Computed values

compound & symmetry & system & observed & method & remark & result \\
\hline
Li₂CaMgAs₂ & F-43m & - & - & HSE06 & - & formation energy -0.93 eV/atom \\
Zn₈Se₇S & P-42m & - & - & HSE06 & - & density 5.06 g/cm³; energy above competing phases 4 meV/atom \\
BiTeF & P3m1 & - & - & r²SCAN with spin-orbit coupling & - & overall share of the conduction edge's spins on one axis in r2SCAN 50 %; valley splitting of the valence edge in r2SCAN 0.000 meV \\
ScNiP & P-6m2 & - & - & r2SCAN & - & formation energy -1.25 eV/atom \\
Ca₄AuSb₃ & P-31m & - & - & r2SCAN & - & density 4.58 g/cm³; energy above competing phases 68 meV/atom; cohesive energy 3.47 eV/atom \\
Hf₂Mo & Cmcm & - & - & r2SCAN & - & formation energy -0.03 eV/atom \\
Au₂GaSi₂ & Pmm2 & - & - & r2SCAN & - & density 8.83 g/cm³; energy above competing phases 221 meV/atom; cohesive energy 3.68 eV/atom; states at Fermi level 0.33 per eV per atom \\
TiIn₂Sn & P2/m & - & - & r2SCAN & - & formation energy -0.19 eV/atom \\
LiTaNb₂N₄ (121) & Pnnm & - & - & r2SCAN & - & work function 4.07 eV \\
Ti2NiB3 & Cmcm & compare: mixture & - & LDA & - & volume in LDA 9.06 Å³ per atom; formation energy in LDA -0.953 eV per atom \\
Ti₂Ru₂Si & P-3m1 & - & - & r2SCAN & - & density 7.78 g/cm³; energy above competing phases 52 meV/atom; cohesive energy 6.17 eV/atom; states at Fermi level 0.13 per eV per atom \\
FePdPt & I4mm & - & - & r²SCAN with spin-orbit coupling, self-consistent & - & self-consistent anisotropy constant K in r2SCAN 2.63 MJ/m³; self-consistent anisotropy energy per magnetic atom in r2SCAN 0.701 meV \\
CaLa₂IrO₆ & C2/c & - & - & r2SCAN & - & calculated least direct gap 0.45 eV \\
LiInI₄ (011) & P2₁/c & - & - & r²SCAN+rVV10 & - & surface energy 0.12 J/m2 \\
CrBC & Pnma & nonmagnetic calculation & - & r2SCAN & - & density 5.56 g/cm³; cohesive energy 5.67 eV/atom; states at Fermi level 0.396 per eV per atom \\
CaNbO₃ & R3c & double counting: following, bands: r2scan, kelvin: 600 & - & r²SCAN+DMFT at 600 K, paramagnetic & - & paramagnet's gap by DMFT 0.0 eV; mass enhancement by DMFT 1.33; electronic heat capacity coefficient γ by DMFT, per formula unit 5.9 mJ/(mol K²); paramagnet's largest lasting local moment along one axis by DMFT 0.24 μB; largest instantaneous local moment along one axis by DMFT 1.48 μB \\
Rb₄SeS₃ & Cmmm & - & - & r²SCAN+rVV10 & - & magnetic moment 0.00 μB/atom \\
Zr₃O₇ & P-1 & - & - & r²SCAN+rVV10 & - & magnetic moment 0.03 μB/atom \\
MgFe₂ZnGe₂ & P4/nmm & double counting: fixed, bands: r2scan, kelvin: 600 & - & r²SCAN+DMFT at 600 K with a fixed double counting, paramagnetic & - & paramagnet's gap by DMFT 0.0 eV \\
Co₂Ni₂PdAs & Cmcm & double counting: fixed, bands: r2scan, kelvin: 600 & - & r²SCAN+DMFT at 600 K with a fixed double counting, paramagnetic & - & paramagnet's gap by DMFT 0.0 eV; paramagnet's largest lasting local moment along one axis by DMFT 0.83 μB; largest instantaneous local moment along one axis by DMFT 1.63 μB \\
Mg2Fe2Se5 & C2/m & - & - & r2SCAN & - & magnetic moment 0.00 μB/atom \\
Ti₆MnGe & Cmc2₁ & - & - & r2SCAN & - & calculated band gap 0.00 eV \\
Cs5Ag5ZnAs4 & P2/m & - & - & r²SCAN+rVV10 & - & magnetic moment 0.00 μB/atom \\
LaTaON₂ (011) & Ima2 & - & - & r²SCAN+rVV10 & - & surface energy 1.75 J/m2 \\
LiMgCr₆GaC₃ & Ama2 & - & - & r2SCAN & the magnetic order is undecided & magnetic moment 0.00 μB/atom \\
NiZn₂Al & Pmma & - & - & r2SCAN & - & volume 13.0 Å³/atom \\
BiSc₃O₆ & Pcca & - & - & r²SCAN+rVV10 & - & magnetic moment 0.00 μB/atom \\
CrSn₂O₆ & Pmn2₁ & - & - & r²SCAN+U+rVV10 & - & volume 11.2 Å³/atom \\
HgNiO₂ & R-3m & start: HSE06 & - & spin-polarised G0W0 from HSE06 & - & margin from the conduction edge up to the lowest empty d level by G0W0 from HSE06 3.00 eV \\
MoSe & P21/m & - & Mo6Se6 (phase not stated): formation enthalpy = -478.4 kJ/mol, or -0.4132 eV/atom (298 K, fluorine combustion calorimetry) & r²SCAN+rVV10 & - & formation energy -0.47 eV/atom \\
Fe₄Ge₃F₂₄ & R-3 & - & - & r²SCAN+U+rVV10 & - & magnetic moment 0.32 μB/atom \\
PbWO₃ & P1 & - & - & r²SCAN+U & - & largest atomic moment 0.89 μB; magnetisation 0.23 T; size of the spin polarisation at Fermi level 66 %; lead of parallel spins over the best other order 9 meV per magnetic atom \\